Calculated properties

rVV10 gives a free-standing 2D crystal of Bi2O2BrI [P4mm] (1 layer) a harmonic mean of the directional hole effective masses of 0.467 mₑ.
PBEsol+D3 predicts that K3Ag2AuAs2 [C2/m] has a harmonic mean of the directional hole effective masses of 0.330 mₑ and a mixing enthalpy with respect to R-3m K3Au3As2 and R-3m K3Ag3As2 of -6.038 meV atom⁻¹.
r2SCAN-L predicts that Zn6SiGe2O12 [P1] has a harmonic mean of the directional hole effective masses of 3.601 mₑ.
As measured, Be2C (Fm-3m) has a Young's modulus of 310 GPa (fiber or wire). SG4 predicts that beryllium carbide (Be2C) [Fm-3m] has a harmonic mean of the directional hole effective masses of 0.293 mₑ, a Voigt–Reuss–Hill shear modulus of 238.8 GPa, a Hill Young's modulus EH of 517.7 GPa, a stiffness matrix element C11 of 580.5 GPa, a stiffness matrix element C12 of 20.96 GPa and a stiffness matrix element C44 of 214.8 GPa.
TASK gives Al3Ga2NP4 [P1] a harmonic mean of the directional hole effective masses of 0.477 mₑ.
r2SCAN+D3(BJ) gives a free-standing 2D crystal of Mo2SSe2Te [Cm] (2 layers) a harmonic mean of the directional hole effective masses of 3.401 mₑ.
SCAN+rVV10 gives Cu4ZnCdSi2S4Se4 [P1] a harmonic mean of the directional hole effective masses of 0.462 mₑ.
LDA gives LiLuNiGe [F-43m] a harmonic mean of the directional hole effective masses of 0.291 mₑ.